DFT results

Si dangling bond (backed by three O) with added SH near the interface of SiO2 on Si0.75Ge0.25(110) strained to Si, within non-crystalline SiO2, 4.3 Å from interface no. 2 by HISS (remark: one site in one model; the site was built around H, so may be tight; a lower structure may be missing; not checked against measurements) -> binding energy (positive if bound) relative to a free SH radical, charge 0 before and after 3.74 eV, E_bind (> 0 for bound) with respect to free SH•, EF at VBM(Si0.75Ge0.25) 2.95 eV, E_bind (gas-phase SH radical reference, >0 = bound), EF at midgap of Si0.75Ge0.25 3.53 eV, energy released on binding a free SH radical, EF at the CBM of Si0.75Ge0.25 3.74 eV